First-principles data

## Hf3RhCo2 [P4/mmm], Fe substituting for Co, 1 in 8
GGA-PBEsol results
density of states within about 0.4 eV of the Fermi level: 0.898 states/eV per atom
spin polarisation near the Fermi level: -1.46 %

## (11-20) Mn3N surface [P-6m2, #187], 5.1 Å thin film
HSE results
remark: doubtful: the result may owe much to the strain of another method's geometry
largest spin moment on one atom: 4.230 μB

## Sr2SnO4 [P4_2/ncm, #138], Pt atom occupying a Sn lattice site (Pt_Sn), substituted fraction x = 1/4
r²SCAN+rVV10 results
substitution energy: 3.87 eV

## Mg4Hf2Zr2Cu3AgIn4 [Cmm2]
GGA-PBEsol results
remark: doubtful
density of states within about 0.4 eV of the Fermi level: 0.477 states/eV per atom

## CaPdPtGe2 [I-4m2], neutral Pt vacancy, 25-atom cell, from the pure elements
WC results
remark: doubtful: it includes the strain energy of another functional's geometry
formation energy: 1.31 eV

## CaPt4Ga6 [P-6m2], Ag substituting for Pt (10-fold site), 1 in 12
GAM results
remark: doubtful: it includes the strain energy of another functional's geometry
substitution energy: 1.48 eV

## (100) TiNiGe2 surface [P4/nmm, #129], 7.4 Å thin film
r²SCAN results
remark: doubtful: it includes the strain energy of another functional's geometry
surface energy: 1.70 J/m2

## (100) CaPt2AlGe surface [P4/nmm, #129], 8.2 Å thin film
MACE-MPA-0 (machine-learned potential) results
surface energy: 0.96 J/m2

## NaCuC2 [P4/mmm, #123]
MACE-MPA-0 (machine-learned potential) results
formation energy: 0.26 eV/atom

## IrCo3 [P-6m2, #187]
HSE results
computed band gap: 0.00 eV

## ScNiAl2 [Cmcm], (001) surface, 6.6 Å film
r²SCAN results
mean distance to the nearest neighbour: 2.452 Å
distance between the film's outermost nuclei: 5.803 Å
shortest distance between two atoms: 2.370 Å

## PuNTe [P4/nmm], neutral Te vacancy, 24-atom cell
HSE06+D3(BJ) results
net spin moment of the cell: 30.23 μB
largest spin moment on one atom: 4.016 μB